Simulation summary

| Crystal | Symmetry | Case | Theory | Remark | Density of states at the Fermi level [states/eV per atom] |
|---|---|---|---|---|---|
| Ta4Ge3C | P-43m, cubic | - | DFT (LDA) | - | 0.515 |
| YCd4PO4 | P4/mmm, tetragonal | +2.4% biaxial strain in the (001) plane, other dimensions held | rev-vdW-DF2 | doubtful: the k-mesh, or the interpolation on it, may be too coarse | 0.013 |